crystal; symmetry; case; method; remark; result
tetragonal Zn₄Pt₂Ba; P4₂/mnm, no. 136; -; DFT-HSE06; -; density of states within about 0.4 eV of the Fermi energy 0.234 states/eV per atom
tetragonal CuY₂Ca; P4/mmm, no. 123; substitutional Au on the Cu site (AuCu), 1-in-8 replacement; DFT-r2SCAN; -; "unit-cell edge length a 3.552 Å; c 9.325 Å; mean distance between the dopant and its 8 nearest neighbours 3.037 Å; relative change in volume per atom 0.760 %"
orthorhombic Hg₂MgSSe₂; Cmc2₁, no. 36; -; PET-OMAD-S (machine-learned potential); -; lowest Γ-point phonon frequency excluding acoustic modes (imaginary reported as negative) 20.87 1/cm
orthorhombic AlAu₂Ca; Pnma, no. 62; -; mBEEF; -; calculated bandgap energy 0.00 eV
Ru5Rh; C2/m; -; DFT-HSE06; doubtful: it includes the strain energy of another functional's geometry; formation enthalpy 0.01 eV per atom
rhombohedral CuNiSrSi; R3m, no. 160; (112̄0) slab, 4.0 Å thick film; SevenNet-0 (machine-learned potential); -; specific surface energy 0.96 J/m^2
Sc5Sb4S; I4/mmm; (100) surface, 8.1 Å film; optB88-vdW; -; WF 4.11 eV
orthorhombic Sr₃SSe₂; Immm, no. 71; (010) slab, 9.2 Å thick film; DFT-HSE06; -; calculated lowest direct band-gap energy E_dir 3.294 eV